r²SCAN predicts that an O atom (bonded to 1 In and 2 Ga; 3.29 Å from the defect) at an O vacancy (charge 0; the missing O was bonded to 4 In; nearest metals In at 1.9 Å, In at 2.1 Å, In at 2.2 Å, Ga at 3.3 Å and In at 3.6 Å) in amorphous InGaO_x (In/Ga = 1/2) (remark: such values missed their lab check; a learned potential made the glass) has a ¹⁷O QCC (C_Q) of 5.06 MHz and an asymmetry parameter of the nuclear quadrupole interaction of 0.20.
r²SCAN predicts that an O atom (bonded to 1 In, 1 Ga and 2 Zn; 2.91 Å from the defect) at an O vacancy holding one H (charge +1; as H on metal; the missing O was bonded to 1 Ga and 2 Zn; nearest metals Ga at 1.7 Å, Zn at 1.8 Å, Zn at 2.4 Å, Zn at 3.3 Å and Zn at 3.4 Å) in low-density a-InGaZnO4 (ρ = 5.53 g/cm³) (remark: such values missed their lab check; a learned potential made the glass) has a ¹⁷O QCC (C_Q) of 2.78 MHz and an asymmetry parameter of the nuclear quadrupole interaction of 0.39.
r²SCAN predicts that an O atom (bonded to 1 In and 3 Zn at 1.96 to 2.12 Å) in amorphous InZnO_x (In/Zn = 1/1) (defect-free, melt-quenched sample 1) (remark: such values missed their lab check; a learned potential made the glass; the sign means little, as η is near 1) has a ¹⁷O QCC (C_Q) of -2.58 MHz and an asymmetry parameter of the nuclear quadrupole interaction of 0.93.
HSE06 on r2SCAN geometries predicts that an O atom (bonded to 2 In, 1 Ga and 1 Zn; 3.32 Å from the defect) at interstitial H (charge -1; as a hydroxyl; nearest metals In at 2.3 Å, Zn at 2.5 Å, In at 2.6 Å, Zn at 2.8 Å and In at 2.9 Å) in non-crystalline In–Ga–Zn oxide with [In]:[Ga]:[Zn] = 4:2:3 (remark: such values missed their lab check; a learned potential made the glass; metals trap two of the electrons, and in HSE06 such forms are almost never as stable as charge +1; includes a lasting rearrangement of the glass) has a ¹⁷O QCC (C_Q) of -2.13 MHz.